At the harmonic transition-state theory on rev-vdW-DF2 level, the reaction NH* → H* + N* on Mo(321) precovered with 14.4 NH per nm² (1.11 nm² cell) (remark: this method missed its lab check on clean surfaces' barriers; the layer rearranges into a higher form than its reference, and a lower one may exist; the search may have missed a lower arrangement of the layer) shows a log10(kf/s⁻¹) at 200 °C of 4.7, a log10(kf/s⁻¹) at 300 °C of 6.1, a log10(kf/s⁻¹) at 400 °C of 7.1 and a base-10 logarithm of the per-site reverse rate constant in s⁻¹ at 300 °C and unit coverages of 1.2.